r²SCAN with HSE06 band edges predicts that the a-ZrO₂/crystalline Nb₃Rh interface, with 2 interfacial O atoms per nm² (remark: a learned potential made the glass; doubtful) has an EF − Ev at the interface of 3.903 eV.
r²SCAN with HSE06 band edges gives crystalline MoNb on amorphous ZrO2 with 7 O/nm² between them (remark: a learned potential made the glass; doubtful) an EF − Ev at the interface of 3.594 eV.